First-principles data

CsCdAs [P4/nmm]
functional: r²SCAN+rVV10 shifted to the HSE06 gap
refractive index at 589 nm (across c): 3.44
refractive index at 589 nm (along c): 3.29

BPS₄ [I222]
functional: r²SCAN+rVV10 shifted to the HSE06 gap
refractive index at 589 nm (along a): 2.48
refractive index at 589 nm (along b): 2.12
refractive index at 589 nm (along c): 2.11

Ca₅PbBr₁₂ [C2/m]
functional: r²SCAN shifted to the HSE06 gap+SOC
refractive index at 589 nm (perpendicular to the ab plane): 1.88
refractive index at 589 nm (along b): 1.93
refractive index at 589 nm (along a): 1.93

Li₃CoO₃ [P1̄]
functional: r²SCAN+U shifted to the HSE06 gap
refractive index at 589 nm (at 41° from a): 1.83
refractive index at 589 nm (at 39° from b): 1.99
refractive index at 589 nm (nearly perpendicular to the ab plane): 2.09

Pa₂N₃H [C2/m]
functional: r²SCAN shifted to the HSE06 gap
refractive index at 589 nm (at 36° from c): 3.20
refractive index at 589 nm (along b): 3.24
refractive index at 589 nm (at 46° from a): 3.25

Sr₂MnTaO₆ [P2₁/c]
functional: r²SCAN+U shifted to the HSE06 gap
refractive index at 589 nm (nearly perpendicular to the ab plane): 2.03
refractive index at 589 nm (at 6° from b): 2.18
refractive index at 589 nm (at 8° from a): 2.18

CaCuP₄O₁₂ [C2/c]
functional: r²SCAN shifted to the HSE06 gap
refractive index at 589 nm (nearly perpendicular to the bc plane): 1.55
refractive index at 589 nm (along b): 1.60
refractive index at 589 nm (at 4° from c): 1.61

K₃LiPa₂Se₆ [C2/m]
functional: r²SCAN+rVV10 shifted to the HSE06 gap
refractive index at 589 nm (perpendicular to the ab plane): 2.18
refractive index at 589 nm (along b): 2.32
refractive index at 589 nm (along a): 2.32

Ba₂GeO₄ [Pna2₁]
functional: r²SCAN shifted to the HSE06 gap
refractive index at 589 nm (along a): 1.88
refractive index at 589 nm (along b): 1.84
refractive index at 589 nm (along c): 1.84
observed: Ba2GeO4 (orthorhombic, Pnma): refractive index 1.87 (at 589 nm, greatest principal value), refractive index 1.83 (at 589 nm, least principal value)

TlFe2Cl8 [C2/m]
functional: r²SCAN+U+rVV10 shifted to the HSE06 gap
refractive index at 589 nm (along b): 2.05
refractive index at 589 nm (at 39° from c): 2.93
refractive index at 589 nm (at 28° from a): 3.41

Rb₃Nd(BO₃)₂ [P3̄m1]
functional: r²SCAN shifted to the HSE06 gap
refractive index at 589 nm (across c): 1.68
refractive index at 589 nm (along c): 1.64

OsBr₃Cl [Cc]
functional: r²SCAN+rVV10 shifted to the HSE06 gap
refractive index at 589 nm (at 19° from c): 1.38
refractive index at 589 nm (nearly perpendicular to the ac plane): 2.25
refractive index at 589 nm (at 18° from a): 2.61

Li₂MnF₅ [C2/c]
functional: r²SCAN+U shifted to the HSE06 gap
refractive index at 589 nm (at 7° from c): 1.45
refractive index at 589 nm (nearly perpendicular to the bc plane): 1.53
refractive index at 589 nm (along b): 1.54

Tl₂MnNp₂S₆ [C2/m]
functional: r²SCAN+rVV10 shifted to the HSE06 gap
refractive index at 589 nm (perpendicular to the ab plane): 2.71
refractive index at 589 nm (at 25° from a): 3.05
refractive index at 589 nm (at 25° from b): 3.16

Pa2SeBr8 [C2/m]
functional: r²SCAN+rVV10 shifted to the HSE06 gap
refractive index at 589 nm (perpendicular to the ab plane): 2.18
refractive index at 589 nm (along b): 2.95
refractive index at 589 nm (along a): 3.54

K2HfTiO5 [Cmc21]
functional: r²SCAN shifted to the HSE06 gap
refractive index at 589 nm (along a): 1.86
refractive index at 589 nm (along b): 1.88
refractive index at 589 nm (along c): 1.87

CaB3O4(OH)3 [P21/c]
functional: r²SCAN shifted to the HSE06 gap
refractive index at 589 nm (at 45° from c): 1.59
refractive index at 589 nm (along b): 1.61
refractive index at 589 nm (at 37° from a): 1.63

C₂₄H₂₀N₂O₁₀Pb₂ [P1̄]
functional: r²SCAN+rVV10 shifted to the HSE06 gap
refractive index at 589 nm (at 30° from c): 1.75
refractive index at 589 nm (at 16° from b): 1.89
refractive index at 589 nm (at 42° from a): 1.94

MgAlCrS₄ [Imma]
functional: r²SCAN shifted to the HSE06 gap
refractive index at 589 nm (along a): 2.54
refractive index at 589 nm (along b): 2.63
refractive index at 589 nm (along c): 2.57

YVS₃ [Pnma]
functional: r²SCAN shifted to the HSE06 gap
refractive index at 589 nm (along a): 2.23
refractive index at 589 nm (along b): 2.51
refractive index at 589 nm (along c): 2.35

PuVF₆ [P1̄]
functional: r²SCAN+U shifted to the HSE06 gap
refractive index at 589 nm (at 34° from a): 1.57
refractive index at 589 nm (at 43° from b): 1.67
refractive index at 589 nm (at 47° from b): 1.74

CaYAuSe₃ [Cmcm]
functional: r²SCAN shifted to the HSE06 gap
refractive index at 589 nm (along a): 3.20
refractive index at 589 nm (along b): 3.15
refractive index at 589 nm (along c): 3.18

LiSn₂IBr₄ [C2/m]
functional: r²SCAN+rVV10 shifted to the HSE06 gap
refractive index at 589 nm (at 30° from c): 2.43
refractive index at 589 nm (along b): 2.75
refractive index at 589 nm (at 56° from a): 2.88

Nd3SbO7 [Cmcm]
functional: r²SCAN shifted to the HSE06 gap
refractive index at 589 nm (along a): 2.01
refractive index at 589 nm (along b): 1.99
refractive index at 589 nm (along c): 2.01